At the r2SCAN+D4 level, Si substituting for Ga in GaAlBAs3 (space group P3m1) (1 in 9) shows a substitution energy E_sub of 1.31 eV.